Simulation summary

ordered Cd0.2Zn0.8Se (space group I4/mmm) (with the lattice vectors of PbZn4Se5) was studied in HSE06, where its density of electronic states g(E) within roughly 0.2 eV on either side of the Fermi level equals 0.185 states/eV per atom.
Al2CuPt (space group Cmme) was studied in r2SCAN, where its density of electronic states g(E) within roughly 0.2 eV on either side of the Fermi level equals 0.199 states/eV per atom.
Au2Ni5Sb (space group I4/mmm) was studied in PBEsol+SOC, where its density of electronic states g(E) within roughly 0.2 eV on either side of the Fermi level equals 0.720 states/eV per atom.
Within rev-vdW-DF2, Sn2MoS4Se2 (space group C2/m) (-1% isotropic strain within the (001) plane) is found to have a density of electronic states g(E) within roughly 0.2 eV on either side of the Fermi level of 0.434 states/eV per atom, a spin polarization around the Fermi energy of 35.55 %, a largest on-site spin moment of 0.671 Bohr magnetons, a strain energy of 1.779 meV atom⁻¹ and a mean in-plane stress σ_∥ (positive = tensile) of -1.304 GPa.
nickel disulfide (space group P63mc) ([11-20] axis strained by -3.6%, remaining dimensions unchanged) was studied in HISS, where its density of electronic states g(E) within roughly 0.2 eV on either side of the Fermi level equals 0.148 states/eV per atom.
Within TASK, In2Au3Pd3 (space group Pmmm) (ε_[001] = -0.5%, uniaxial) (remark: doubtful: the k-mesh, or the interpolation on it, may be too coarse) is found to have a density of electronic states g(E) within roughly 0.2 eV on either side of the Fermi level of 0.340 states/eV per atom.
Mo7Cu (space group P4/mmm) was studied in r2SCAN, where its density of electronic states g(E) within roughly 0.2 eV on either side of the Fermi level equals 0.827 states/eV per atom.
Within BLYP, Ni2Co3Mo5 (space group Cm) (pressurized to 10 GPa) is found to have a density of electronic states g(E) within roughly 0.2 eV on either side of the Fermi level of 1.087 states/eV per atom.
ThSe2 (space group P4/nmm) was studied in PBEsol+SOC, where its density of electronic states g(E) within roughly 0.2 eV on either side of the Fermi level equals 0.198 states/eV per atom.
Mo4W2Nb (space group C2/m) (pressurized to 16 GPa) was studied in PBEsol, where its density of electronic states g(E) within roughly 0.2 eV on either side of the Fermi level equals 0.486 states/eV per atom.
CuRu4Ta3 (space group Pmmm) was studied in r2SCAN, where its density of electronic states g(E) within roughly 0.2 eV on either side of the Fermi level equals 0.289 states/eV per atom.
Ca2TaO4 (space group I4/mmm) was studied in r2SCAN, where its density of electronic states g(E) within roughly 0.2 eV on either side of the Fermi level equals 0.343 states/eV per atom.
PtTiTe4 (space group P2/m) (pressurized to 0.5 GPa) was studied in LAK, where its density of electronic states g(E) within roughly 0.2 eV on either side of the Fermi level equals 0.478 states/eV per atom.
V3NbCN3 (space group P3m1) was studied in PBEsol, where its density of electronic states g(E) within roughly 0.2 eV on either side of the Fermi level equals 0.712 states/eV per atom, its spin polarization around the Fermi energy equals -7.53 % and its largest on-site spin moment equals 0.217 Bohr magnetons.
RhW2Ta (space group Fm-3m) was studied in PBEsol, where its density of electronic states g(E) within roughly 0.2 eV on either side of the Fermi level equals 1.373 states/eV per atom and its avg. Fermi velocity v_F equals 2.655 10⁵ m/s.
Fe5B2 (space group Cmmm) was studied in rVV10, where its density of electronic states g(E) within roughly 0.2 eV on either side of the Fermi level equals 0.628 states/eV per atom, its spin polarization around the Fermi energy equals -7.44 %, its largest on-site spin moment equals 2.441 Bohr magnetons, its magnetocrystalline anisotropy energy (positive for an easy axis) equals -0.063 meV atom⁻¹, its magnetocrystalline anisotropy energy density (positive for an easy axis) equals -1.041 MJ/m³ and its orbital magnetic moment of the most magnetic element equals 0.029 Bohr magnetons.
Ta2LaCsO6 (space group Fm-3m) was studied in LDA, where its density of electronic states g(E) within roughly 0.2 eV on either side of the Fermi level equals 0.303 states/eV per atom.
Within LDA+SOC, InPt5Ge (space group P4/mmm) is found to have a density of electronic states g(E) within roughly 0.2 eV on either side of the Fermi level of 0.483 states/eV per atom.
Within SOGGA11, Pd3Si4 (space group C2/m) is found to have a density of electronic states g(E) within roughly 0.2 eV on either side of the Fermi level of 0.342 states/eV per atom.
TaWMoS6 (space group Cm) (+2% biaxial strain in the (001) plane) was studied in rev-vdW-DF2, where its density of electronic states g(E) within roughly 0.2 eV on either side of the Fermi level equals 0.328 states/eV per atom, its strain energy equals 5.447 meV atom⁻¹ and its mean in-plane stress σ_∥ (positive = tensile) equals 2.461 GPa.
Within r2SCAN, RuPdMgGe2 (space group I-4m2) is found to have a density of electronic states g(E) within roughly 0.2 eV on either side of the Fermi level of 0.406 states/eV per atom.
Within PBEsol, Ta3WB3 (space group R3m) (at 6 GPa) is found to have a density of electronic states g(E) within roughly 0.2 eV on either side of the Fermi level of 0.416 states/eV per atom.
Y2Sb2Te3 (space group R-3m) was studied in mBEEF, where its density of electronic states g(E) within roughly 0.2 eV on either side of the Fermi level equals 0.973 states/eV per atom.
AlPt7 (space group Fm-3m) was studied in MS0 (remark: doubtful), where its density of electronic states g(E) within roughly 0.2 eV on either side of the Fermi level equals 0.993 states/eV per atom.
Ta3Ni (space group Pm-3n) was studied in PBEsol, where its density of electronic states g(E) within roughly 0.2 eV on either side of the Fermi level equals 0.977 states/eV per atom.
Within HSE06, NiHf3C (space group Cmcm) is found to have a density of electronic states g(E) within roughly 0.2 eV on either side of the Fermi level of 0.453 states/eV per atom.
SnLi7 (space group P-1) (with the lattice vectors of Li7Al) was studied in r2SCAN, where its density of electronic states g(E) within roughly 0.2 eV on either side of the Fermi level equals 0.293 states/eV per atom, its Hill-averaged shear modulus G_H equals 9.97 GPa, its Hill-averaged Young's modulus equals 25.94 GPa, its isotropic Poisson ratio (VRH) equals 0.301, its longitudinal sound speed in the polycrystalline material equals 4.326 km s⁻¹ and its transverse acoustic velocity v_T in polycrystalline form equals 2.310 km s⁻¹.
InIr2B (space group Cmcm) was studied in mBEEF (remark: doubtful: the average over energy may be far from the value at the Fermi level itself, and can even change the other way), where its density of electronic states g(E) within roughly 0.2 eV on either side of the Fermi level equals 0.305 states/eV per atom.
Within rSCAN, AlCo2Nb (space group P4/mmm) is found to have a density of electronic states g(E) within roughly 0.2 eV on either side of the Fermi level of 0.672 states/eV per atom and an avg. Fermi velocity v_F of 4.191 10⁵ m/s.
Within LDA, carbon ditelluride (space group Cmce) (pressurized to 6 GPa) is found to have a density of electronic states g(E) within roughly 0.2 eV on either side of the Fermi level of 0.254 states/eV per atom.
Within PBEsol, Nb4TiC4 (space group I4/m) (ε_[110] = -2%, uniaxial) is found to have a density of electronic states g(E) within roughly 0.2 eV on either side of the Fermi level of 0.474 states/eV per atom, a strain energy of 6.281 meV atom⁻¹ and a uniaxial stress (tension positive) of -8.518 GPa.
Sc2TeS (space group R3m) (+2% biaxial strain in the (10-10) plane) was studied in r2SCAN (remark: doubtful: the k-mesh, or the interpolation on it, may be too coarse), where its density of electronic states g(E) within roughly 0.2 eV on either side of the Fermi level equals 0.226 states/eV per atom and its avg. Fermi velocity v_F equals 2.698 10⁵ m/s.